Calculated properties

## Sn2Au3Ni3 in R-3m
DFT-PBEsol results
volume: 15.8 Å³/atom

## MoW2ZrN4 in P3m1, uniaxially strained by +2% along [11-20]
DFT-PBEsol results
volume: 10.5 Å³/atom